Simulation summary

| compound | symmetry | method | remark | net moment [μB per atom] |
|---|---|---|---|---|
| MoN2 | Fd-3m | DFT (r2SCAN) | - | 0.00 |
| CdSiTe3 | C2/m | vdW-DF3-opt2 | - | 0.00 |
| Zr6CuAs2 | P-62m | DFT (r2SCAN) | - | 0.00 |
| Sm2CuIn3 | Pmm2 | DFT (r2SCAN) | 4f moments left out | 0.00 |
| Mn4FeH | I4/mmm | DFT (r2SCAN) | the magnetic order is undecided | 0.51 |
| molybdenum oxytrichloride | P42nm | r²SCAN+rVV10 | the magnetic order is undecided | 0.00 |
| KIrS2 | R-3m | DFT (PBE) | - | 0.00 |
| CrVMoO7 | P-1 | r²SCAN+U | - | 0.00 |
| LiLa2SbN4 | P21/m | r²SCAN+rVV10 | - | 0.00 |
| Ca13Ni6 | Im-3 | DFT (r2SCAN) | - | 0.14 |
| Nb3Ir3Ga2As | I-4m2 | DFT (r2SCAN) | - | 0.00 |
| chromium(II,III) oxide | P-1 | r²SCAN+U | - | 0.00 |
| Zn3Ni3Co2Se8 | P-4 | DFT (r2SCAN) | - | 0.00 |
| Zr3Fe4Ge4 | Immm | DFT (r2SCAN) | - | 0.00 |
| NaZn4Bi3 | R-3m | DFT (r2SCAN) | - | 0.00 |
| Ba2Ni2O5 | Fdd2 | DFT (PBEsol) | - | 0.00 |